Computed values

| compound | space group | functional | density of states within about 0.2 eV of the Fermi level [states/eV per atom] |
|---|---|---|---|
| La4BiSbSe2 | P2/m | HSE | 0.380 |